{"compound": "Ba2La4S5O3", "space_group": "Cm", "method": "MACE-MPA-0+D3(BJ) (machine-learned potential)", "volume per atom [Å³/atom]": 27}
{"compound": "SiSSe", "space_group": "Cmmm", "measured": "SiSSe (phase not stated): density 2.63 g/cm³ (orthorhombic, shock-synthesised)", "method": "rev-vdW-DF2", "lattice constant b [Å]": 9.988, "unit-cell edge length c [Å]": 3.525, "ρ_calc [g cm⁻³]": 3.143, "average nearest-neighbor distance [Å]": 2.203, "shortest Si–neighbor distance in the first coordination shell [Å]": 2.149, "distance from Si to its farthest first-shell neighbor [Å]": 2.313}
{"compound": "MgTiPdIn", "space_group": "F-43m", "method": "HSE", "computed band gap [eV]": 0.0}
{"compound": "ZrPtZn", "space_group": "P-62m", "system": "on the lattice of ZrPtAl", "method": "GGA-PBEsol", "near-Fermi-level density of states (DOS, window half-width ≈ 0.2 eV) [states/eV per atom]": 0.699}
{"compound": "C₂La₂Pb₃SiW₄", "space_group": "I4mm, #107", "method": "GGA-PBEsol", "Debye temperature (elastic) [K]": 290.9}
{"compound": "TaNb5C3", "space_group": "R3", "method": "HSE", "computed band gap [eV]": 0.0}
{"compound": "AsIn₂N", "space_group": "P4/mmm, #123", "method": "SevenNet-0 (machine-learned potential)", "remark": "doubtful: the cell and its end members may not have kept one structure", "E_mix (ref. InN and InAs, both Fm3̄m) [meV/atom]": 506.2}
{"compound": "CNRb", "space_group": "Cc, #9", "system": "same cell size and shape as KCN", "method": "LDA", "computed band gap [eV]": 4.7}
{"compound": "Os2O5", "space_group": "C2/m", "method": "TM", "volume per atom [Å³/atom]": 13}
{"compound": "Ba₂LiPd", "space_group": "R3m, #160", "method": "TPSS", "remark": "doubtful: it includes the strain energy of another functional's geometry", "ΔHf [eV per atom]": -0.3}
{"compound": "Bi₃Br₂ISr₆", "space_group": "C2/m, #12", "method": "HSE", "volume per atom [Å³/atom]": 39}
{"compound": "ordered Mg₀.₅Zn₀.₅S₀.₇₅Se₀.₂₅", "space_group": "P3m1, #156", "system": "uniaxially strained by +2% along [112̄0], zero transverse strain", "method": "HSE", "computed Eg (direct) [eV]": 2.839, "total energy per atom referenced to zero strain [meV/atom]": 2.657, "uniaxial stress (tension positive) [GPa]": 1.895}
{"compound": "ordered Ba₀.₇₅Sr₀.₂₅ZnO₂", "space_group": "Pm, #6", "method": "rigid-ion Morse (force field)", "aggregate shear-wave velocity VS [km s⁻¹]": 2.517, "Debye temperature (elastic) [K]": 339.0}
{"compound": "AgTi", "space_group": "Pmma, #51", "method": "HISS", "remark": "doubtful; without LO-TO splitting", "ω_max(Γ) [1/cm]": 213}
{"compound": "CdCl₂Tl₂", "space_group": "I4/mmm, #139", "method": "OFR2", "ΔHf [eV per atom]": -0.6}
{"compound": "F₆NO₂V", "space_group": "Cmmm, #65", "system": "at 4 GPa", "method": "rVV10", "remark": "doubtful: it relaxed to a cell whose proportions differ from the given one's by over 8%", "computed band gap [eV]": 3.0}